Task: estimate the PBE0 result for MoPt2-type VPt2 (remark: in its own antiferromagnetic order).
Answer: magnetic moment per atom 0.0 μB per atom